DFT results

When gaseous MoCl3(OMe)⁺ (doublet, cation of: trichloro(methoxo)molybdenum) is calculated with ωB97X-D3(BJ), the minimum center–ligand bond length r(Mo–Cl) is 2.167 angstrom, the largest Mo–Cl separation between centre and ligand is 2.178 angstrom, the d(Mo–O) is 1.758 angstrom, the smallest Cl–Mo–Cl valence angle is 104 °, the largest Cl–Mo–Cl bond angle is 111 ° and the smallest ∠(Cl–Mo–O) is 106 °. We ran HSE06 hybrid DFT on B on C's site in 4H-SiC (P63mc) (4H polytype, charge +1, spin 1, on the quasi-cubic site of C, about Cs symmetry, nucleus: Si with 4 C at 1.88 to 1.90 Å, 4.77 Å from the atom with the most spin, mean of 2 alike) (remark: the ground state is unsure; the isotropic part lacks core polarization) and found that its isotropic HFCC of ²⁹Si is 5.87 MHz and its A_dip(²⁹Si) (A∥ = A_iso + 2A_dip) is -1.77 MHz. When the point defect W_{i} in monoclinic hafnium oxide (P21/c) (charge -1, spin 1/2, about C1 symmetry, nucleus: W with 5 O at 2.11 to 2.28 Å and 2 Hf at 2.55 to 2.58 Å, part of the defect and with the most spin) is calculated with DD-PBE0 on HSE06 geometries (remark: transition-metal guests' couplings missed their lab check; the orbital term is left out, and may be large; the isotropic part lacks core polarization), the ¹⁸³W anisotropic HFCC (A∥ − A_iso)/2 is -23.1 MHz. When ScCl3 + HI → ScCl2I + HCl (gas-phase protonolysis) is calculated with PBE0-D3(BJ)//ωB97X-D3(BJ) (remark: the same calculation in ωB97M-V missed its lab check on transition metals' reaction enthalpies), the H(products) − H(reactants) at 298 K is 8.5 kJ/mol. When an isolated pair of neutral Na and Mn atoms (lowest electronic state found, relative to the separate atoms) is calculated with scalar-relativistic LDA (remark: not checked against measurements), the interaction energy at a separation of 1.6 Å is 4.389 eV, the interaction energy at a separation of 1.8 Å is 2.023 eV, the interaction energy at a separation of 2 Å is 0.794 eV, the interaction energy at a separation of 2.2 Å is 0.134 eV, the interaction energy at a separation of 2.4 Å is -0.269 eV and the interaction energy at a separation of 2.6 Å is -0.306 eV. When oxygen vacancy with incorporated fluorine near the interface between amorphous HfO2 and the amorphous In3GaZn2O8 beneath it (0.5 Å into the amorphous In3GaZn2O8 from interface 2) is calculated with HSE06 hybrid DFT (remark: one site in one model; the defect moves or rebonds away from this site; a lower structure may be missing; not checked against measurements), the binding energy of F relative to a free F atom (positive if bound), Fermi level at the VBM of amorphous In3GaZn2O8 is 2.11 eV, the binding energy of F relative to a free F atom (positive if bound), Fermi level at midgap of amorphous In3GaZn2O8 is 3.24 eV and the F binding energy with EF at the conduction band edge of a-In3GaZn2O8 (free-atom reference, positive = bound) is 4.38 eV. When the gas-phase dissociative ionization e⁻ + GaEt2Cl → GaEt2⁺ + Cl + 2 e⁻ is calculated with r2SCAN-D4//ωB97X-D3(BJ) (remark: not checked against measurements), the thermodynamic threshold energy at 0 K is 10.54 eV. When the reaction Ti(CH3NCH2)(N(CH3)2)3* → Ti(N(CH3)2)3* + CH3NCH2* on Si-terminated TiSi(210) (axes b < c < a) is calculated with r2SCAN+rVV10//rev-vdW-DF2 (remark: the same calculation in rev-vdW-DF2 missed its lab check; the barrier may be too low, as DFT didn't follow the whole path), the intrinsic activation energy of the surface step, from the adsorbed reactant is 0.63 eV. When HCHO(a) → CH2(a) + O(a) on the Ir(111) surface with a preadsorbed fluorine density of 13.6 atoms/nm² (1.03 nm² cell) is calculated with RPBE//rev-vdW-DF2 (remark: the barrier may be too high, as the path starts above the reactants' lowest state), the intrinsic activation energy of the surface step, from the adsorbed reactant is 1.76 eV and the activation barrier for the back reaction starting from separately adsorbed products is 0.12 eV. When gaseous NbMe3 (name: trimethylniobium) is calculated with binary-encounter-Bethe (BEB) theory on Hartree-Fock orbitals with an ωB97M-V threshold (remark: not checked against measurements; Hartree-Fock's electronic state may differ from DFT's), the peak total electron-impact ionisation cross-section is 14.9 Å² and the E(σ_max) for electron-impact ionization is 68 eV. We ran RPBE on ZnO (zinc oxide) (P63mc) (wurtzite structure, in tension along [10-10], other stresses relaxed) (remark: the same calculation in r2SCAN missed its lab check) and found that its ideal tensile strength σ_ideal at the first Cauchy stress maximum is 19.4 GPa. When rutile TiO2 with 1 Ti replaced by Ga and 1 O by Cl in a supercell of 8 formula units (lowest arrangement found, stress-free, space group Cm) is calculated with DFT (PBEsol) (remark: not checked against measurements), the lowest Γ-point optical phonon frequency (24-atom cell, no LO-TO splitting) is 46 cm^-1 and the Gamma-point frequency of the top optical branch (24-atom cell, nonanalytic term omitted) is 783 cm^-1.